We ran MACE-MPA-0 (machine-learned potential) on CoPdSn₆ (space group R3̄) and found that its E_f is -0.09 eV/atom. We ran r2SCAN meta-GGA on GaGdRh (space group Cmcm) (remark: doubtful: it includes the strain energy of another functional's geometry) and found that its E_f is -0.85 eV/atom. We ran MS1 on C₅H₃Cl₂HgI₂Bi (space group C2/c) (remark: doubtful: it includes the strain energy of another functional's geometry) and found that its E_f is 0.05 eV/atom. When C₂CdFeO₆ (space group R3̄) (moments aligned ferromagnetically) is calculated with HSE06 hybrid DFT (remark: doubtful: it includes the strain energy of another functional's geometry), the E_f is -1.51 eV/atom. We ran r2SCAN meta-GGA on GeY (space group P6₃/mmc) (initial structure: NiAs type) and found that its E_f is -0.66 eV/atom. We ran DFT-LDA on LiPt₂ (space group Fd3̄m) and found that its E_f is -0.37 eV/atom. We ran WC on AsMgNi (space group F4̄3m) and found that its E_f is -0.43 eV/atom. We ran r2SCAN meta-GGA on Ca₂In₄LaSi₄Y (space group C2/m) and found that its E_f is -0.42 eV/atom. When Al₅NbTi₆ (space group P2/m) is calculated with AM05 (remark: doubtful: it includes the strain energy of another functional's geometry), the E_f is -0.34 eV/atom. When Rb6Bi2SC4O16 (space group Fd-3) is calculated with r2SCAN meta-GGA, the E_f is -1.58 eV/atom. We ran r2SCAN+rVV10 on AgNi₃SbSn₂ (space group Cm) and found that its E_f is -0.08 eV/atom. When Al₆CuNiRh₂ (space group Amm2) is calculated with PET-OMat-S (machine-learned potential), the E_f is -0.59 eV/atom. When BiAs3Te6 (space group P21/m) is calculated with optPBE-vdW (remark: doubtful: it includes the strain energy of another functional's geometry), the E_f is -0.02 eV/atom. We ran mBEEF on AuNi₂Ti (space group P4/mmm) and found that its E_f is -0.35 eV/atom. When Ba4Au4AsPBi2 (space group P-6m2) is calculated with rMS-RPBEl (remark: doubtful: it includes the strain energy of another functional's geometry), the E_f is -0.86 eV/atom. We ran r2SCAN meta-GGA on GaNb₆Ni (space group Pm3̄) and found that its E_f is -0.14 eV/atom. We ran SCAN+rVV10 on O₃Sr₂Y (space group P3̄m1) (P3̄m1 chemical order, 17% hetero-pairs) (remark: doubtful: it includes the strain energy of another functional's geometry) and found that its E_f is -3.09 eV/atom. When Sr2SiO4 (phase not stated) is measured, the formation enthalpy is -2304.5 kJ/mol, or -3.4121 eV/atom (298 K). When strontium orthosilicate (Sr₂SiO₄) (space group I4/mmm) is calculated with RPA@r2SCAN, the E_f is -3.13 eV/atom. When In5Al3P4Sb4 (space group R3m) is calculated with r2SCAN+rVV10+SOC (remark: doubtful: it includes the strain energy of another functional's geometry), the E_f is -0.27 eV/atom. When Fe₃MnNiPt (space group Pm) is calculated with DFT-LDA (remark: doubtful: it includes the strain energy of another functional's geometry), the E_f is 0.07 eV/atom. We ran DFT (PBEsol) on ordered HgSe₀.₅Te₀.₅ (space group I2₁2₁2₁) and found that its E_f is -0.15 eV/atom. When CuH₂NaS₂ (space group Pm) is calculated with DFT (PBEsol), the E_f is -0.42 eV/atom. We ran r2SCAN meta-GGA on Fe₂InSi (space group P4/mmm) (moments aligned ferromagnetically) (remark: doubtful: it relaxed to a cell whose proportions differ from the given one's by over 8%) and found that its E_f is 0.13 eV/atom. When Fe2PtCoNi4 (space group P4/mmm) is calculated with DFT (PBEsol), the E_f is -0.09 eV/atom. We ran PET-MAD-S 1.6 (machine-learned potential) on SiGe8C7 (space group P3m1) (remark: doubtful: it includes the strain energy of another functional's geometry) and found that its E_f is 0.62 eV/atom. We ran r2SCAN meta-GGA on AlMnSc (space group Imma) (remark: doubtful: it includes the strain energy of another functional's geometry) and found that its E_f is -0.35 eV/atom. We ran DFT (PBEsol) on Au₆CoIn₂ (space group C2/m) and found that its E_f is -0.02 eV/atom. We ran DFT (PBEsol) on ZnHg4Se2Te3 (space group C2/m) and found that its E_f is -0.11 eV/atom. When Al₂C₂CrV₃ (space group P3m1) is calculated with PET-OMat-S (machine-learned potential), the E_f is -0.46 eV/atom. We ran r2SCAN meta-GGA on HfN₂VW₂ (space group Amm2) and found that its E_f is -0.61 eV/atom. We ran DFT-LDA on Cd2Zn5S4Se3 (space group R3m) (remark: doubtful: it includes the strain energy of another functional's geometry) and found that its E_f is -0.68 eV/atom. We ran r2SCAN meta-GGA on ordered Hg₀.₂₅Zn₀.₇₅Se₀.₇₅Te₀.₂₅ (space group R3m) and found that its E_f is -0.61 eV/atom.